{"formula": "the reaction NH3* → NH2* + H* on Al/Cu-terminated η2-CuAl(001) (axes b < c < a)", "xc": "rev-vdW-DF2", "remark": "not checked against measurements", "reaction energy E_rxn, non-interacting separate adsorbates [eV]": -0.35}
{"formula": "reaction H2* + Cl* → HCl* + H* on Al-terminated Ni2Al3(10-11)", "xc": "RPBE//rev-vdW-DF2", "remark": "not checked against measurements", "reaction energy E_rxn, non-interacting separate adsorbates [eV]": 1.41}
{"formula": "otherwise adsorbate-free InP(110) surface", "case": "reaction CH3* + H* → CH4(g) (recombinative desorption) at two top atoms that face each other across a trough (In-CH3 and P-H), surface cell area 1.47 nm²", "xc": "RPBE//r2SCAN+rVV10", "remark": "not checked against measurements", "reaction energy with products at infinite separation [eV]": -0.88, "ΔE_rxn (adsorbed products, before desorption) [eV]": -0.75, "energy cost of desorbing the gaseous product from the surface [eV]": -0.12}
{"formula": "dissociation of adsorbed H2O2 into adsorbed OOH and H on Ir(111) with 1.9 preadsorbed Cp ligands per nm²", "case": "1.61 nm² surface supercell", "xc": "optB88-vdW//rev-vdW-DF2", "remark": "not checked against measurements; an adsorbed state may be short-lived; the layer has a lower arrangement that the search missed", "reaction energy E_rxn, non-interacting separate adsorbates [eV]": -0.37}
{"formula": "monoclinic HfO2(001) bearing 7.6 bridging OH per nm² (hydroxylated)", "case": "reaction O-H* + O-Si(SiCl3)Cl2* → (O)2Si(SiCl3)Cl* + HCl (later ligand exchange; following O-H* + Si2Cl6 → O-Si(SiCl3)Cl2* + HCl; the grafted Si is bonded to two O and one OH of the surface; SiCl3 = trichlorosilyl), 1.06 nm² surface cell", "xc": "HSE06-D3(BJ)//r2SCAN+rVV10", "remark": "not checked against measurements", "reaction energy ΔE with the products at infinite separation [eV]": 1.81, "E_rxn to the separated products, at the best site found [eV]": 0.74}
{"formula": "reaction Al(acac)Cl2* → Al(acac)Cl* + Cl* on Al-terminated NiAl(100)", "case": "acac: acetylacetonate", "xc": "RPBE//rev-vdW-DF2", "remark": "this method puts whole depositions too far uphill; an adsorbate has partly split", "reaction energy E_rxn, non-interacting separate adsorbates [eV]": -0.23}
{"formula": "clean AlAs(110) surface", "case": "reaction Mg (adatom) + Al (top layer) → Mg (top layer) + Al (adatom) (an adatom's exchange into the top layer), surface cell area 1.36 nm²", "xc": "RPBE//r2SCAN+rVV10", "remark": "not checked against measurements", "reaction energy [eV]": 0.12}
{"formula": "Mo(NH3)(PF3)* → Mo(NH3)* + PF3* on the Mo/N-terminated β-Mo2N(001) surface", "xc": "rev-vdW-DF2", "remark": "this method puts whole depositions too far uphill", "reaction energy E_rxn, non-interacting separate adsorbates [eV]": -0.20}
{"formula": "surface reaction CHCHCHCHC* → CHCHC* + C2H2* on the Si termination of HfSi(210) indexed with b < c < a", "xc": "optB88-vdW//rev-vdW-DF2", "remark": "not checked against measurements", "reaction energy E_rxn, non-interacting separate adsorbates [eV]": 0.37}
{"formula": "the reaction Si3H8* → SiH3SiHSiH3* + H* on Ru/Si-terminated CsCl-type RuSi(110) precovered with 3.1 PF3 per nm²", "case": "0.97 nm² cell", "xc": "rev-vdW-DF2", "remark": "not checked against measurements; an adsorbate has partly split; it may split as it lands; an adsorbed state may be short-lived", "reaction energy E_rxn, non-interacting separate adsorbates [eV]": -0.10}
{"formula": "the reaction BH3* + F* → BH2* + HF* on Rh(111) precovered with 11.9 F per nm²", "case": "1.01 nm² cell", "xc": "optB88-vdW//rev-vdW-DF2", "remark": "not checked against measurements; an adsorbed state may be short-lived", "reaction energy E_rxn, non-interacting separate adsorbates [eV]": -2.14}
{"formula": "otherwise clean GaAs(001)–c(4 × 4)-α", "case": "reaction Cl* + H* → HCl(g) (recombinative desorption) at the two atoms of one dimer (Ga-Cl and As-H), dimer located midway along its block, lateral cell area 1.28 nm²", "xc": "r2SCAN+rVV10", "remark": "not checked against measurements", "reaction energy with products at infinite separation [eV]": 1.12, "ΔE_rxn (adsorbed products, before desorption) [eV]": 0.82, "energy cost of desorbing the gaseous product from the surface [eV]": 0.30}
{"formula": "amorphous phase of SrTiO3", "case": "reaction Sr-O + H2 → Sr-H + H-O of one molecule with one Sr-O bond, at a representative 2.48 Å Sr–O bond, with the attacked Sr coordinated by 6 O, and the leaving O by 1 Ti and 3 Sr at 99°, 110° and 149° to that bond", "xc": "r2SCAN+rVV10", "remark": "this method missed its lab check on reaction energies; a learned potential made the glass; other bonds change too; the search is unsure in glasses with a metal; reducing the cations instead may be far more favourable; the attacked bond doesn't fully break", "product-state energy with the free molecule plus empty glass as the zero of energy (negative = more stable) [eV]": 0.93}
{"formula": "β-PbF2(111)", "case": "ligand transfer F* + SiCl2(CH3)2 → Cl* + SiFCl(CH3)2, which hands Cl to a top Pb atom (originally bonded to 7 F), 1.35 nm² cell", "xc": "RPBE//r2SCAN+rVV10", "remark": "not checked against measurements; may include a rearrangement of the surface", "reaction energy from the separated reactants to the separated products [eV]": 0.42}
{"formula": "amorphous phase of Zr2Al2O7", "case": "reaction Al-O + HCl → Al-Cl + H-O of one molecule with one Al-O bond, at a representative 2.08 Å Al–O bond, attacked Al coordinated by 5 O, leaving O by 2 Al and 2 Zr at 91°, 94° and 109° to the bond", "xc": "rev-vdW-DF2 on r2SCAN+rVV10 geometries", "remark": "the same calculation in r2SCAN+rVV10 missed its lab check on reaction energies; a learned potential made the glass; other bonds change too; the search is unsure in glasses with a metal; the molecule falls apart with no barrier", "product-state energy with the free molecule plus empty glass as the zero of energy (negative = more stable) [eV]": 1.99}
{"formula": "elementary step AlH3(ads) + CuI(ads) → AlH3I(ads) + Cu(ads) on θ-CuAl2(101) (Al/Cu termination)", "xc": "r2SCAN+rVV10//rev-vdW-DF2", "remark": "this method puts whole depositions too far uphill", "reaction energy E_rxn, non-interacting separate adsorbates [eV]": 0.21}
{"formula": "the reaction Ti(N(CH3)2)2(Cp)* → Ti(N(CH3)2)2* + (Cp)* on Si/Ti-terminated C54-TiSi2(131) (axes a < b < c)", "xc": "rev-vdW-DF2", "remark": "this method puts whole depositions too far uphill", "reaction energy E_rxn, non-interacting separate adsorbates [eV]": -0.74}
{"formula": "SiF3CH3* → SiF2CH3* + F* on Co/Si-terminated CoSi2(110)", "xc": "optB88-vdW//rev-vdW-DF2", "remark": "not checked against measurements", "reaction energy E_rxn, non-interacting separate adsorbates [eV]": -0.12}
{"formula": "Ge(110) with one H on each top Ge atom", "case": "etch step (*Ge)(*GeH)2GeI + I2(g) → (*Ge)(*GeH)GeI2 + *GeHI (I2 breaking the Ge-Ge chain bond), surface unit cell of 1.36 nm²", "xc": "RPBE//r2SCAN+rVV10", "remark": "not checked against measurements", "ΔE_rxn (separated reactants → product, most favourable site found) [eV]": 1.99}
{"formula": "otherwise adsorbate-free GaP(110)", "case": "reaction AsH2* → AsH* + H* (decomposition of an adsorbed fragment; the group's H moves to a surface P atom that is three or more bonds from its site, and its As atom bonds to a surface P atom that is three or more bonds from its site) at two bonded surface atoms (Ga-AsH2 and P-H), 1.25 nm² surface cell", "xc": "RPBE//r2SCAN+rVV10", "remark": "not checked against measurements", "reaction energy [eV]": 1.41}
{"formula": "surface reaction SiI3(a) → SiI2(a) + I(a) on the Si termination of hexagonal MoSi2(10-11)", "xc": "optB88-vdW//rev-vdW-DF2", "remark": "not checked against measurements; the surface itself rearranges; an adsorbate has partly split", "reaction energy E_rxn, non-interacting separate adsorbates [eV]": -0.79}
{"formula": "splitting of surface-bound CoCl2 into surface-bound CoCl and Cl on the Al/Co-terminated (110) face of CoAl already carrying 5.5 C2H5 adsorbates per square nanometer", "case": "0.91 nm² surface supercell", "xc": "rev-vdW-DF2", "remark": "this method puts whole depositions too far uphill; the layer rearranges into a higher form than its reference, and a lower one may exist; the program warned about an electronic state; the search may have missed a lower arrangement of the layer", "reaction energy E_rxn, non-interacting separate adsorbates [eV]": -1.13}
{"formula": "CH3CH2I(ads) → CH3CHI(ads) + H(ads) on Ru(0001) with 1.3 nm⁻² of preadsorbed hexafluoroacetylacetonate", "case": "1.59 nm² cell, hfac: hexafluoroacetylacetonate", "xc": "RPBE//rev-vdW-DF2", "remark": "not checked against measurements", "reaction energy E_rxn, non-interacting separate adsorbates [eV]": 0.25}
{"formula": "CH3CH(CH3)O elimination from surface-bound Ti(CH3CH(CH3)O)4, giving adsorbed Ti(CH3CH(CH3)O)3 and adsorbed CH3CH(CH3)O, on Si/Ti-terminated Ti5Si3(0001)", "xc": "r2SCAN+rVV10//rev-vdW-DF2", "remark": "this method puts whole depositions too far uphill; run without spin, with rev-vdW-DF2's change with spin added; the program warned about an electronic state", "reaction energy E_rxn, non-interacting separate adsorbates [eV]": -1.68}
{"formula": "reaction HfCp2Cl* → HfCpCl* + (Cp)* on Hf/N-terminated HfN(100)", "xc": "RPBE//rev-vdW-DF2", "remark": "this method puts whole depositions too far uphill", "reaction energy E_rxn, non-interacting separate adsorbates [eV]": -0.70}
{"formula": "reaction Cu(P(CH3)3)(Cp)* + H* → Cu(P(CH3)3)* + CpH* on Cu(111)", "xc": "rev-vdW-DF2", "remark": "this method puts whole depositions too far uphill", "reaction energy E_rxn, non-interacting separate adsorbates [eV]": 0.13}
{"formula": "bixbyite-structure In2O3(111) fluorinated to 3.4 F per nm²", "case": "ligand transfer F* + Hacac → acac* + HF, which hands acac to a top In atom (originally bonded to 3 O and 3 F), surface unit cell of 1.78 nm²", "xc": "HSE06-D3(BJ)//r2SCAN+rVV10", "remark": "not checked against measurements; the ligand ends on another atom", "reaction energy from the separated reactants to the separated products [eV]": -0.35}
{"formula": "non-crystalline SiO2 with 4.1 surface OH per nm²", "case": "reaction O-H* + O-GeCl3* → (O)2GeCl2* + HCl (later ligand exchange; following O-H* + GeCl4 → O-GeCl3* + HCl; the grafted Ge is bonded to one O of the surface), surface cell area 1.45 nm²", "xc": "ωB97M-V//r2SCAN+rVV10 with a CCSD(T) cluster correction", "remark": "not checked against measurements; one patch of a glass that a learned potential made", "reaction energy with products at infinite separation [eV]": 0.62, "ΔE_rxn (adsorbed products, before desorption) [eV]": 0.36, "energy cost of desorbing the gaseous product from the surface [eV]": 0.26}
{"formula": "the reaction CH3CH2I* → CH3CHI* + H* on Mo(110) precovered with 3.6 PF3 per nm²", "case": "1.12 nm² cell", "xc": "rev-vdW-DF2", "remark": "not checked against measurements", "reaction energy E_rxn, non-interacting separate adsorbates [eV]": 1.71}
{"formula": "fluorine-passivated Si0.5Ge0.5(100)-2×1 surface with a single F bonded to every dimer atom", "case": "etch step (*Ge)(*GeF)(*Si)SiF + H(g) → (*GeF)(*Si)SiHF + *Ge• (H• breaking the Si-Ge back bond, from the Si side), at a site with one Si that starts bonded to F at 1.59, Si at 2.35, Ge at 2.39 and Ge at 2.47 Å, whose 2.39 Å bond breaks, 1.22 nm² cell", "xc": "r2SCAN+rVV10", "remark": "not checked against measurements; one random arrangement of the alloy", "E_rxn (product minus isolated reactants) [eV]": -1.29}
{"formula": "4H-SiC(0001), with one H on each top Si atom", "case": "etch step (*C)SiF3 + HF(g) → *CH + SiF4(g) (HF breaking the last Si-C back bond; once the site has reacted with 2 HF), 0.98 nm² cell", "xc": "rev-vdW-DF2//r2SCAN+rVV10", "remark": "not checked against measurements; may include the relief of strain in an etched pit; on the hexagonally stacked one of this polytype's two terraces; other bonds change too", "reaction energy from separated reactants to separated products [eV]": -2.97, "reaction energy from separated reactants to adsorbed products [eV]": -3.27, "energy required to desorb the volatile reaction product [eV]": 0.30}
{"formula": "Al(CH3)BrCl(ads) → Al(CH3)Br(ads) + Cl(ads) on Al-terminated D023-ZrAl3(110)", "xc": "RPBE//rev-vdW-DF2", "remark": "this method puts whole depositions too far uphill", "reaction energy E_rxn, non-interacting separate adsorbates [eV]": -0.08}